Simulation summary

Within r2SCAN meta-GGA, Al-site As at the energy barrier top for 1/6[11-2] shear on (111) in Al (aluminum) (space group Fm-3m, No. 225) is found to have a distance from As to its nearest atom (on the site nearest the fault plane) of 2.806 Å, a distance from As to its nearest atom (far from the fault) of 2.844 Å and a relaxation volume (far from the fault) of 2.9 Å³. Within r²SCAN+rVV10//rev-vdW-DF2, SiH3SiH2SiH2* → SiH3SiH2* + SiH2* on Si-terminated CoSi2(111) (remark: the same calculation in rev-vdW-DF2 missed its lab check; a pose with a barely broken bond is lower) is found to have an activation barrier from the adsorbed reactant of 0.15 eV.